Relaxed structures from a DFT study of Ir on Zn's site in ZnO (P63mc)

They can include metastable forms, forms that only their symmetry keeps from distorting, and reference structures, such as a clean host or a free molecule. Many lattices were held, and may come from another functional. Learned potentials proposed many of the starting structures, and made any amorphous part.

A supercell with the defect (1 Ir, 70 O and 69 Zn atoms, charge +1), relaxed in HSE06:
140
Lattice="0 11.2078 -5.2115 8.0885 -8.4059 -5.2115 -8.0885 -8.4059 -5.2115" pbc="T T T"
O 0.001 -9.327 -13.668
O 0 -3.723 -13.624
Zn 1.677 -4.635 -13.132
Zn 3.226 -1.934 -13.132
Zn 0.027 -7.456 -13.048
Zn -1.614 -4.664 -13.022
Zn -3.254 -1.857 -13.018
Zn -0.026 -1.865 -12.992
O -0.111 -13.013 -11.067
O -1.627 -10.243 -11.077
O 0.021 -7.46 -11.07
O 1.647 -4.667 -11.133
O 3.242 -1.902 -11.133
O 1.596 -10.267 -11.049
O -3.215 -7.474 -11.047
O 3.245 -7.492 -11.047
O -1.628 -4.66 -11.044
O -3.256 -1.865 -11.037
O 0.004 -1.89 -11.027
O -1.582 0.874 -11.049
O 1.639 0.927 -11.018
O 4.86 0.933 -11.034
O -4.867 0.957 -11.049
Zn 1.642 -6.521 -10.453
Zn 1.642 -0.964 -10.459
Zn 4.835 -0.953 -10.46
Zn -0.106 -14.832 -10.371
Zn -1.706 -12.094 -10.423
Zn 1.459 -12.099 -10.361
Zn -0.012 -9.319 -10.426
Zn -1.578 -6.524 -10.45
Zn 0.032 -3.766 -10.447
Zn -3.229 -3.724 -10.401
Zn 3.247 -3.748 -10.447
Zn -1.61 -0.982 -10.4
Zn -4.879 -0.926 -10.421
Zn -3.201 1.712 -10.353
Zn 0.006 1.858 -10.427
Zn 3.249 1.867 -10.395
Zn 6.479 1.886 -10.435
Zn -6.45 1.964 -10.426
O -4.754 4.615 -8.687
O -3.215 -9.4 -8.475
O -1.545 -6.536 -8.474
O 1.656 -6.531 -8.47
O 4.864 -6.531 -8.456
O -0.002 -3.757 -8.461
O 3.228 -3.737 -8.472
O 6.454 -3.729 -8.475
O 1.616 -0.957 -8.468
O 4.841 -0.945 -8.47
O -6.448 1.881 -8.463
O -1.635 -12.157 -8.448
O 1.592 -12.146 -8.4
O 0.009 -9.347 -8.442
O 3.236 -9.346 -8.434
O -3.263 -3.765 -8.42
O -6.481 -3.747 -8.447
O -1.627 -0.965 -8.425
O -4.863 -0.946 -8.445
O -3.218 1.822 -8.409
O -0.008 1.859 -8.442
O 3.241 1.869 -8.376
O 6.486 1.879 -8.45
O -1.574 4.679 -8.414
O 1.621 4.681 -8.446
O 4.863 4.684 -8.448
Zn -3.033 -7.586 -7.869
Zn 1.589 0.896 -7.868
Zn 4.901 0.906 -7.869
Zn -3.2 3.713 -7.864
Zn -4.856 -10.268 -7.815
Zn -1.586 -10.308 -7.811
Zn 1.63 -10.275 -7.788
Zn 4.846 -10.289 -7.81
Zn 0.069 -7.478 -7.827
Zn 3.259 -7.477 -7.822
Zn -1.618 -4.677 -7.821
Zn 1.621 -4.673 -7.825
Zn 4.845 -4.665 -7.834
Zn -4.887 -4.626 -7.772
Zn -6.487 -1.867 -7.812
Zn -3.252 -1.879 -7.805
Zn 0.003 -1.894 -7.829
Zn 3.231 -1.881 -7.83
Zn 6.474 -1.866 -7.847
Zn -4.861 0.919 -7.806
Zn -1.6 0.897 -7.788
Zn 0.027 3.72 -7.801
Zn 3.245 3.782 -7.849
Zn -1.622 6.554 -7.813
Zn 1.6 6.551 -7.822
O -4.723 -6.611 -7.679
O 4.802 -4.657 -5.854
O -3.229 3.729 -5.884
O -2.943 -7.648 -5.808
O 0.061 -7.485 -5.849
O 3.251 -7.484 -5.833
O 6.46 -7.456 -5.845
O -6.553 -7.28 -5.758
O -5.072 -4.691 -5.753
O -1.658 -4.674 -5.84
O 1.587 -4.667 -5.845
O -3.271 -1.927 -5.828
O -0.014 -1.866 -5.845
O 3.21 -1.861 -5.849
O -1.616 0.904 -5.818
O 1.607 0.926 -5.84
O 0.004 3.726 -5.831
O 3.23 3.753 -5.826
O 1.604 6.547 -5.845
O -1.605 6.557 -5.841
O 0.036 9.397 -5.84
Ir -4.623 -6.669 -5.591
Zn 3.238 1.868 -5.617
Zn 1.654 -6.529 -5.216
Zn 4.849 -6.519 -5.222
Zn -3.317 -3.801 -5.208
Zn -0.03 -3.727 -5.219
Zn 3.196 -3.729 -5.211
Zn -1.655 -0.972 -5.206
Zn 4.837 -0.956 -5.239
Zn -4.868 -0.949 -5.2
Zn 1.595 -0.947 -5.203
Zn -3.234 1.868 -5.226
Zn -0.022 1.866 -5.207
Zn -1.624 4.679 -5.241
Zn 1.594 4.691 -5.208
Zn 0.002 7.515 -5.221
Zn -1.47 -6.496 -5.149
O -3.247 -3.748 -3.242
O -0.008 -3.717 -3.241
O 3.219 -3.726 -3.232
O -1.627 -0.938 -3.227
O 1.623 -0.899 -3.22
O 0.013 1.877 -3.235
Zn -0.003 -1.856 -2.606
Zn -1.62 0.935 -2.614
Zn 1.571 0.937 -2.566
Zn -0.031 3.75 -2.609
